Computed values

ωB97M-V//ωB97X-D3(BJ) run on gaseous Ga(NH2)(NHtBu)2, name: amidobis(tert-butylamido)gallium (remark: the ion is at best metastable) finished: Ga 4p contribution to the orbital occupied by the extra electron at the optimized anion geometry = 39 %, N 2p contribution to the orbital occupied by the extra electron at the optimized anion geometry = 23 %, Ga 4s contribution to the orbital occupied by the extra electron at the optimized anion geometry = 21 %, fraction of the relaxed anion's excess-electron orbital outside the occupied free-atom shells = 9 %, rms radius of the anion orbital holding the extra electron after geometry relaxation = 2.3 Å